DFT results

Formula & Symmetry & Case & Method & Remark & N↑ − N↓ in the atom's Voronoi cell [electrons] \\
\hline
HfO$_2$ & Pca2$_1$, #29 & F$_{O}$–F$_{O}$ center, charge +1, spin 1/2, on the O site with 3 Hf at a mean 2.10 Å and the O site with 3 Hf at a mean 2.10 Å, about C1 symmetry, nucleus: Hf with 7 O at 2.06 to 2.23 Å, 3.33 Å from the atom with the most spin & DD-PBE0 on HSE06 geometries & this charge is never the stable one; the electron may be partly the host's own & 0.065 \\